Simulation summary

ordered K0.5Li0.5TaO3 (Amm2, No. 38) was studied in DFT-PBEsol (remark: doubtful: it includes the strain energy of another functional's geometry), where its formation energy equals -2.70 eV/atom.
Within LAK, InBP2 (R3m, No. 160) (remark: doubtful: it includes the strain energy of another functional's geometry) is found to have a formation energy of 0.08 eV/atom.
PtNi2Fe3 (P3m1, No. 156) was studied in PET-OMat-S (machine-learned potential), where its formation energy equals -0.04 eV/atom.
Within PET-OMat-S (machine-learned potential), LaIr3 (R-3m, No. 166) is found to have a formation energy of -0.54 eV/atom.
Within DFT-PBE, K3Cl2Br (P-6m2, No. 187) (P-6m2 order with 19% unlike pairs) is found to have a formation energy of -1.91 eV/atom.
Ni2PBr (P-4m2, No. 115) was studied in DFT-PBEsol, where its formation energy equals -0.11 eV/atom.
CaNi4Sb12 (Im-3, No. 204) was studied in DFT-PBE, where its formation energy equals -0.22 eV/atom.
Within RPBE, TaWMo2P4 (Pmm2) is found to have a formation energy of -0.62 eV/atom.
Within MS2, Ti3Nb (Amm2, No. 38) (remark: doubtful: it includes the strain energy of another functional's geometry) is found to have a formation energy of 0.06 eV/atom.
Within revTPSS, Zr3Zn (Pmm2, No. 25) (remark: doubtful: it includes the strain energy of another functional's geometry) is found to have a formation energy of -0.02 eV/atom.
Within DFT (LDA), NiPd (R-3m, No. 166) is found to have a formation energy of 0.09 eV/atom.
Li4Rh3CoO8 (P-1, No. 2) was studied in PBE+U, where its formation energy equals -1.64 eV/atom.